DFT results

PET-OMAD-S+D3(BJ) (machine-learned potential) run on HgSe (mercuric selenide) in Pnma, #62, -2.25% biaxial strain in the (100) plane, other dimensions held (remark: doubtful: it relaxed to a cell whose proportions differ from the given one's by over 8%) finished: lowest optical phonon frequency at Γ (imaginary shown as negative) = 19.77 cm^-1
r²SCAN+D3(BJ)-ATM run on Cs2KTlF4 in Cm, #8 finished: mean atomic volume = 24.2 Å³/atom
r²SCAN run on RbGeH3 (rubidium germyl) in R3m, #160 finished: ΔE_f = -0.16 eV atom⁻¹
r²SCAN run on AlTlP2 in I-42d, #122 finished: lowest optical phonon frequency at Γ (imaginary shown as negative) = 56.31 cm^-1
PET-OMAD-S (machine-learned potential) run on LaSb2B2N in I4/mmm, #139 finished: lowest optical phonon frequency at Γ (imaginary shown as negative) = -122.8 cm^-1
rMS-RPBEl run on FeCd2 in Cmcm, #63 finished: magnetic moment per atom = 0.89 μB/atom
LDA run on Li2HgCl3I in P1, #1 finished: electron effective mass = 0.44 m₀
PBEsol run on W8NbMo in P-1 finished: mean atomic volume = 15.8 Å³/atom
PET-OMat-S (machine-learned potential) run on RuIr2Cu in P4/mmm, #123 (remark: without LO-TO splitting) finished: maximum zone-center phonon frequency (no LO-TO splitting) = 230 cm^-1
r²SCAN+rVV10 run on MnAg2AuS4 in I-42m, #121, +0.5% biaxial strain in the (001) plane finished: density of states within about 0.2 eV of the Fermi energy = 0.475 states/eV per atom, spin polarization around the Fermi energy = 50.65 %, largest atomic spin magnetic moment = 3.002 Bohr magnetons, strain energy = 0.075 meV atom⁻¹, average in-plane stress (σ_xx + σ_yy)/2 (tensile > 0) = 0.113 GPa
PET-OMat-S (machine-learned potential) run on BaPtZn2Si in I4mm finished: bulk elastic modulus = 68 GPa
LDA run on W2TiSiC4 in P3m1, #156, +2% biaxial strain in the (0001) plane, other dimensions held finished: density of states within about 0.2 eV of the Fermi energy = 0.500 states/eV per atom